| crystal | system | theory | remark | result |
|---|---|---|---|---|
| 1L-WS$_{2}$ | one impact of a neutral 25 eV Ar atom, normal incidence, aimed 0.1 Å from the highest W atom, path passing 1.77 Å from one top S and 1.80 Å from another, slab at 0 K, depth below the host's highest atom (negative above) | r2SCAN molecular dynamics | one trajectory, not a mean | gain in potential energy (at 1.2 fs) -0.02 eV; gain in potential energy (at 7.1 fs) 0.16 eV; gain in potential energy (at 13.1 fs) 1.37 eV; gain in potential energy (at 19.4 fs) 5.94 eV; gain in potential energy (at 27.1 fs) 13.82 eV; gain in potential energy (at 38.6 fs) 18.37 eV |
| bare amorphous Al2O3 | one impact of a neutral 5 eV H atom, incident along the normal, on a line that passes 0.79 Å from O 0.6 Å below the top and 0.88 Å from Al 1.2 Å below the top, slab at 0 K, depths below the host's highest atom, negative above it | r2SCAN molecular dynamics | one trajectory, not a mean; a learned potential made the glass | gain in potential energy (at 12.9 fs) 0.57 eV; gain in potential energy (at 15.3 fs) 0.66 eV; gain in potential energy (at 17.7 fs) 0.84 eV; gain in potential energy (at 20 fs) 0.92 eV; gain in potential energy (at 22.3 fs) 0.88 eV; gain in potential energy (at 65.2 fs) 0.49 eV |
| Si$_{0.5}$Ge$_{0.5}$ (100) (2×1) dimer-reconstructed surface, one H per dimer atom, with 6.5 extra O/nm² | recoil ejection of O from the surface, T = 0 K, cell area A = 1.22 nm², E$_{recoil}$ = 12.02 eV, outward and ⊥ surface, O bound to 2 substrate Si atoms, height −1.21 Å relative to the topmost atom, single trajectory | r2SCAN molecular dynamics | - | gain in potential energy (at 4.59 fs) 1.86 eV; gain in potential energy (at 9.86 fs) 4.83 eV; gain in potential energy (at 15.27 fs) 6.86 eV; gain in potential energy (at 23.46 fs) 8.39 eV; gain in potential energy (at 34.49 fs) 8.92 eV; gain in potential energy (at 50.24 fs) 9.77 eV |
| HF-modified H-Si(111) (originally one H on each top Si, 1.7 HF/nm² added) | recoil ejection of H from the surface, 4.474 eV H recoil perpendicular to and away from the surface, outermost site, 1 H–Si surface bond, cell area 1.15 nm², 0 K, one run | r2SCAN molecular dynamics | - | gain in potential energy (at 1.88 fs) 0.66 eV; gain in potential energy (at 4.05 fs) 1.94 eV; gain in potential energy (at 6.83 fs) 3.02 eV; gain in potential energy (at 10.54 fs) 3.50 eV; gain in potential energy (at 16 fs) 3.76 eV |
| initially bare MgO(100), with O replaced by 2 F at 0.7 per nm² | recoil ejection of MgF2 from the surface, collective outward surface-normal recoil of 11.7 eV on MgF$_{2}$ with its co-shared ligands, 4 Mg-O and 5 F-Mg substrate bonds, Mg 1.41 Å below the highest atom, 1.41 nm² cell, 0 K, one trajectory | r2SCAN molecular dynamics | - | gain in potential energy (at 110.67 fs) 9.05 eV |
| α-quartz SiO$_{2}$(0001) with a geminal silanol coverage of 9.7 nm⁻² after HF addition at 2.8 nm⁻² | one impact of a neutral 50 eV Ar atom, incident along the normal, on a line that passes 1.49 Å from H 2.4 Å above the top and 1.65 Å from O 1.6 Å above the top, slab at 0 K, depths below the host's highest atom, negative above it | r2SCAN molecular dynamics | the total energy wasn't well conserved; one trajectory, not a mean | gain in potential energy (at 27.6 fs) 15.67 eV; gain in potential energy (at 29.6 fs) 17.77 eV; gain in potential energy (at 47.8 fs) 18.32 eV; gain in potential energy (at 94.3 fs) 30.67 eV; gain in potential energy (at 175 fs) 24.52 eV; gain in potential energy (at 252.1 fs) 21.14 eV |
| clean (100)-oriented tungsten surface | one impact of a neutral 25 eV He atom, target at 0 K, bombarded at normal incidence, line of incidence 1.18 and 1.79 Å from two W atoms in the top surface plane, depth zero at the highest host atom, negative on the vacuum side | r2SCAN molecular dynamics | one trajectory, not a mean | gain in potential energy (at 212.7 fs) 9.19 eV; gain in potential energy (at 255.4 fs) 7.15 eV; gain in potential energy (at 339.4 fs) 7.80 eV |
| rearranged configuration of F- and NH-bearing amorphous Si$_{3}$N$_{4}$ | one impact of a neutral 5 eV H atom, perpendicular incidence, target point 0.1 Å from the highest Si, line 0.69 Å from F lying 0.6 Å above the top and 0.10 Å from Si lying 0.8 Å below the top, substrate at 0 K, depth zero at the host's highest atom and negative above it | r2SCAN molecular dynamics | the total energy wasn't well conserved; one trajectory, not a mean; a learned potential made the glass | gain in potential energy (at 54.1 fs) 1.04 eV; gain in potential energy (at 94.8 fs) 0.79 eV |
| bare TiN(100) | one impact of a neutral 25 eV F atom, incident along the normal, on a line that passes 1.08 Å from N at the top and 1.12 Å from Ti 0.2 Å below the top, slab at 0 K, depths below the host's highest atom, negative above it | r2SCAN molecular dynamics | one trajectory, not a mean | gain in potential energy (at 0.5 fs) -2.98 eV; gain in potential energy (at 4.3 fs) -3.58 eV; gain in potential energy (at 8 fs) -2.93 eV; gain in potential energy (at 11.9 fs) 4.23 eV; gain in potential energy (at 14.8 fs) 11.07 eV; gain in potential energy (at 18.8 fs) 4.95 eV |
| reconstruction of clean monoclinic HfO$_{2}$(001) in which 2 F were then put in place of O at 2.8 per nm² | recoil ejection of HfF2 from the surface, collective outward surface-normal recoil of 21.6 eV on HfF$_{2}$ with its co-shared ligands, 4 Hf-O and 2 F-Hf substrate bonds, Hf 1.21 Å below the highest atom, 1.06 nm² cell, 0 K, one trajectory | r2SCAN molecular dynamics | - | gain in potential energy (at 113.37 fs) 12.51 eV; gain in potential energy (at 140.59 fs) 13.24 eV; gain in potential energy (at 169.65 fs) 13.99 eV; gain in potential energy (at 201.2 fs) 15.76 eV |
| bare GaSb(110) | recoil ejection of Sb from the surface, kick along the outward normal to the Sb atom, which has 3 Sb-Ga bonds to the surface and is outermost, 1.58 nm² cell at 0 K, one trajectory after a recoil of 7.927 eV | r2SCAN molecular dynamics | - | gain in potential energy (at 15.53 fs) 0.68 eV; gain in potential energy (at 32.18 fs) 2.00 eV; gain in potential energy (at 47.83 fs) 3.08 eV; gain in potential energy (at 69.57 fs) 3.95 eV; gain in potential energy (at 95.33 fs) 4.69 eV; gain in potential energy (at 125.38 fs) 5.15 eV |
| initially clean Mo(110) surface with F at a coverage of 7.2 × 10¹⁴ cm⁻² | recoil ejection of MoF from the surface, MoF with its shared ligands kicked outward normal to the surface, its Mo bonded to 10 surface Mo and 1 surface F atoms, its F atoms making 2 bonds to surface Mo, Mo 1.40 Å under the uppermost atom, 0.84 nm², 0 K, one run at 9.206 eV recoil | r2SCAN molecular dynamics | - | gain in potential energy (at 158.82 fs) 7.24 eV; gain in potential energy (at 211.13 fs) 7.64 eV; gain in potential energy (at 279.78 fs) 7.52 eV |
| initially clean Al(100) surface with F at a coverage of 12.6 × 10¹⁴ cm⁻² | recoil ejection of Al from the surface, kick along the outward normal to the Al atom, which has 6 Al-F and 2 Al-Al bonds to the surface and lies 1.16 Å below the highest atom, 1.27 nm² cell at 0 K, one trajectory after a recoil of 13.11 eV | r2SCAN molecular dynamics | - | gain in potential energy (at 5.74 fs) 2.56 eV; gain in potential energy (at 12.86 fs) 5.05 eV; gain in potential energy (at 20.32 fs) 4.67 eV; gain in potential energy (at 30.25 fs) 6.21 eV; gain in potential energy (at 40.91 fs) 6.62 eV; gain in potential energy (at 50.21 fs) 8.23 eV |
| monolayer of MoS2, then modified (S replaced by 2 O: 8.6 per nm²) | recoil ejection of MoO from the surface, single trajectory, E$_{recoil}$ = 11.96 eV, MoO with its bridging ligands kicked collectively along the outward normal, 3 Mo–S + 3 Mo–O + 1 O–Mo bonds to the surface, Mo depth 3.35 Å below the top atom, cell area 1.40 nm², 0 K | r2SCAN molecular dynamics | - | gain in potential energy (at 125.77 fs) 8.32 eV; gain in potential energy (at 167.59 fs) 8.81 eV; gain in potential energy (at 221.59 fs) 8.95 eV |
| bare anatase TiO2(101) | recoil ejection of O from the surface, 9.947 eV O recoil perpendicular to and away from the surface, outermost site, 2 O–Ti surface bonds, cell area 1.16 nm², 0 K, one run | r2SCAN molecular dynamics | - | gain in potential energy (at 5.09 fs) 2.04 eV; gain in potential energy (at 11.2 fs) 5.01 eV; gain in potential energy (at 18.98 fs) 6.40 eV; gain in potential energy (at 26.69 fs) 7.11 eV; gain in potential energy (at 37.64 fs) 7.69 eV; gain in potential energy (at 52.86 fs) 8.10 eV |
| bare InAs(110) surface | recoil ejection of As from the surface, 6.863 eV As recoil perpendicular to and away from the surface, outermost site, 3 As–In surface bonds, cell area 1.57 nm², 0 K, one run | r2SCAN molecular dynamics | - | gain in potential energy (at 13.93 fs) 0.78 eV; gain in potential energy (at 25.8 fs) 1.98 eV; gain in potential energy (at 42.39 fs) 3.34 eV; gain in potential energy (at 62.58 fs) 4.11 eV; gain in potential energy (at 86.14 fs) 4.58 eV; gain in potential energy (at 112.88 fs) 4.83 eV |